Computed values

At the r2SCAN meta-GGA level, NaSr3RuO6 (R-3c) shows a minimum ruthenium–oxygen bond distance d_min of 1.98 Å, a minimum sodium–oxygen bond distance d_min of 2.37 Å and a minimum strontium–oxygen bond distance d_min of 2.54 Å.

According to r2SCAN meta-GGA, Sr3CaAg4 (Pm) has a formation energy from the elements of -0.29 eV atom⁻¹.

At the r2SCAN+rVV10 level, triclinic MoNF₃ (P-1) shows a linear pressure coefficient of Eg of -23.6 meV/GPa, a computed band gap volume deformation potential of 0.36 eV, a computed direct band gap deformation potential ∂Eg,dir/∂ln V of 0.42 eV and a bulk modulus −V(∂P/∂V) of 15.3 GPa.

According to r2SCAN+SOC, triclinic C₁₂H₁₁CdCl₂N₅O₃ (P-1) has a valence-band spin-splitting energy of 0.00 meV, a valence-band spin-splitting constant of 0.00 eV Å, a conduction-band spin splitting of 0.00 meV and a conduction-band spin-splitting coefficient α of 0.00 eV Å.

At the r2SCAN+rVV10 level, monoclinic C₁₆H₂₀N₂O₂ (P2₁) shows an avg. Bader vol. (C) of 8.9 Å³, an avg. Bader vol. (H) of 6.4 Å³, an avg. Bader vol. (O) of 18.7 Å³ and an avg. Bader vol. (N) of 9.9 Å³.

According to r2SCAN meta-GGA, rhombohedral Pt₂CuGa₃ (R-3c) has a platinum 5d density of states at the Fermi energy per eV per platinum atom of 0.16, a copper 3d density of states at the Fermi energy per eV per copper atom of 0.073, a gallium 4s density of states at the Fermi energy per eV per gallium atom of 0.065 and a gallium 4p density of states at the Fermi energy per eV per gallium atom of 0.36.

At the r2SCAN meta-GGA level, tetragonal LaNiRhB₂C (I-4m2) shows an avg. Im ε_inter for λ from 800 to 2500 nm of 21.

According to r2SCAN meta-GGA, NiRh4Pt5 (Pmmm) has a max. atomic-sphere spin moment ms of 1.01 μ_B.

According to r2SCAN meta-GGA, orthorhombic Y₂NiRhAl₄ (Amm2) has a width of the energy range where the principal components of Re ε differ in sign of 0.00 eV and an avg. Im ε_inter for λ from 800 to 2500 nm of 30.

At the r2SCAN meta-GGA level, Sr2Ni3CuSn4 (P-4m2) shows a Vzz(Sr) of 1.67 ×10²¹ V/m², a ηQ(Sr) of 0.35, a magnitude of the Sr quadrupole coupling constant of 12.3 MHz, a maximum strontium nuclear quadrupole resonance (NQR) frequency of 2.03 MHz, a Vzz(Cu) of 1.13 ×10²¹ V/m² and a ηQ(Cu) of 0.00.

At the r2SCAN+U level, monoclinic MnPuF₆·3H₂O (Cc) shows a computed direct band gap of 0.91 eV and a computed Eg^SOC of 0.97 eV.

At the r2SCAN+rVV10 level, monoclinic Tl₂Dy₂ZrSe₆ (C2/m) shows a V/N of 29.4 Å3/atom.